DFT results

r2SCAN meta-GGA gives ZnCPN (space group No. 43) a directionally averaged hole effective mass (harmonic mean) of 1.500 m0. HISS gives PdSi3P2 (space group P1) a directionally averaged hole effective mass (harmonic mean) of 0.288 m0.